With transition-state theory on optB88-vdW//r2SCAN+rVV10, we obtain for the reaction O-H* + Hf(NMe2)4 → O-Hf(NMe2)3* + HNMe2 (Hf(NMe2)4 = tetrakis(dimethylamido)hafnium) at a full inhibitor layer of benzotriazole (bound by benzotriazole + OH* → C6H4N3* + H2O; 4.2 per nm²) on amorphous HfO2 with 6.7 OH per nm² (1.19 nm² cell, gas at 10 Pa) (remark: not checked against measurements; a higher saddle may lie on the way; a surface atom is drawn up, over an unknown barrier; an unconfirmed saddle; one patch of a glass that a learned potential made; with estimated vibrations) a log10 of the rate constant of the reaction from the adsorbed state in s⁻¹ (250 °C) of -20.9.